Computed values

crystal  symmetry  case  method  remark  result
NbWRu6Si4  I4/mmm, #139  -  DFT-PBEsol  -  density of states within about 0.4 eV of the Fermi level 0.503 states/eV per atom; shear modulus (Hill average) 123.4 GPa; Young's modulus (Hill average) 323.4 GPa; highest zone-centre vibration of the computed cell 418.2 cm⁻¹; energy of mixing from WRu3Si2 and NbRu3Si2 in the P4/mmm structure -1.525 meV/atom; Poisson's ratio (Hill average) 0.310
PtCuTe4  P2/m, #10  -  DFT-PBEsol  -  density of states within about 0.4 eV of the Fermi level 0.525 states/eV per atom
ordered TiMoS2.5Te1.5  P3m1, #156  +0.75% uniaxial strain along [1-100]  HSE12s  -  density of states within about 0.4 eV of the Fermi level 0.212 states/eV per atom
ordered Ta2Si0.25Ge0.75  P422, #89  -  hybrid DFT (HSE06)  -  density of states within about 0.4 eV of the Fermi level 0.445 states/eV per atom; shear modulus (Hill average) 109.8 GPa; Young's modulus (Hill average) 282.9 GPa; elastic constant C11 339.1 GPa; elastic constant C12 173.3 GPa; elastic constant C13 168.7 GPa
HfZr2As4  I-42d, #122  -  hybrid DFT (HSE06)  -  density of states within about 0.4 eV of the Fermi level 0.133 states/eV per atom; energy of mixing from Hf3As4 and Zr3As4 in the I-43d structure -0.261 meV/atom
In4AuSbAs4  Imm2, #44  -  DFT-PBEsol  -  density of states within about 0.4 eV of the Fermi level 0.382 states/eV per atom; shear modulus (Hill average) 12.48 GPa; Young's modulus (Hill average) 34.83 GPa; highest zone-centre vibration of the computed cell 213.7 cm⁻¹; Poisson's ratio (Hill average) 0.395; longitudinal speed of sound in a polycrystal 3.378 km/s
CrCo2Ni2  C2/m, #12  -  DFT-PBEsol  doubtful  density of states within about 0.4 eV of the Fermi level 1.267 states/eV per atom; spin polarisation near the Fermi level -29.74 %; shear modulus (Hill average) 127.8 GPa; Young's modulus (Hill average) 325.4 GPa; highest zone-centre vibration of the computed cell 284.1 cm⁻¹; largest spin moment on one atom 1.201 μB
Sc3RuPt2  P4/mmm, #123  -  DFT (r2SCAN)  -  density of states within about 0.4 eV of the Fermi level 0.377 states/eV per atom
ordered Pd2In0.5Ga0.5Al2  C2/m, #12  -  DFT (r2SCAN)  -  density of states within about 0.4 eV of the Fermi level 0.239 states/eV per atom; highest zone-centre vibration of the computed cell 333.7 cm⁻¹; energy of mixing from Pd2GaAl2 and Pd2InAl2 in the P-3m1 structure 4.280 meV/atom
Hf4Sn2Bi5Sb  Fmm2, #42  -  DFT-PBEsol  -  density of states within about 0.4 eV of the Fermi level 0.411 states/eV per atom; shear modulus (Hill average) 41.76 GPa; Young's modulus (Hill average) 108.0 GPa; highest zone-centre vibration of the computed cell 188.3 cm⁻¹; energy of mixing from Hf2SnSb3 and Hf2SnBi3 in the P-4m2 structure 12.93 meV/atom; Poisson's ratio (Hill average) 0.293
V2H  I41/amd, #141  -  hybrid DFT (HSE06)  -  density of states within about 0.4 eV of the Fermi level 0.530 states/eV per atom
ZnCu3O4  Pm-3m, #221  -  vdW-DF3-opt1  -  density of states within about 0.4 eV of the Fermi level 0.539 states/eV per atom
CoNiTe4  P21/c  -  DFT (LDA)  -  density of states within about 0.4 eV of the Fermi level 0.663 states/eV per atom
Sc6CuAuIn4  I4/mmm, #139  -1.5% biaxial strain in the (001) plane  r²SCAN+D3(BJ)-ATM  -  density of states within about 0.4 eV of the Fermi level 0.772 states/eV per atom; energy relative to the unstrained cell 1.944 meV/atom; mean in-plane stress, positive in tension -1.000 GPa
CrMo2Fe6Si3  Immm  -  OFR2  -  density of states within about 0.4 eV of the Fermi level 0.757 states/eV per atom; spin polarisation near the Fermi level 76.73 %; largest spin moment on one atom 1.693 μB
CuGeSb  P213, #198  -  WC  -  density of states within about 0.4 eV of the Fermi level 0.484 states/eV per atom
YCoIn2  Cmcm, #63  -  HISS  -  density of states within about 0.4 eV of the Fermi level 0.499 states/eV per atom
L12 Pt3Cu  -  -  rev-vdW-DF2  doubtful  density of states within about 0.4 eV of the Fermi level 0.845 states/eV per atom
HfMnFeP2  F222, #22  -  DFT-PBEsol  -  density of states within about 0.4 eV of the Fermi level 0.599 states/eV per atom; highest zone-centre vibration of the computed cell 485.7 cm⁻¹
GaAl2AsN2  P3m1, #156  -  mTASK  -  density of states within about 0.4 eV of the Fermi level 0.100 states/eV per atom
HfZr2Rh6Ga3  Immm, #71  -  AM05  -  density of states within about 0.4 eV of the Fermi level 0.319 states/eV per atom
ScSnO2  C2/m, #12  -  DFT-PBEsol  -  density of states within about 0.4 eV of the Fermi level 0.118 states/eV per atom
WC-type ZrS  -  -  DFT (LDA)  -  density of states within about 0.4 eV of the Fermi level 0.230 states/eV per atom
GdPb3  R-3m, #166  -  DFT (r2SCAN)  -  density of states within about 0.4 eV of the Fermi level 0.654 states/eV per atom; spin polarisation near the Fermi level -9.04 %; largest spin moment on one atom 7.164 μB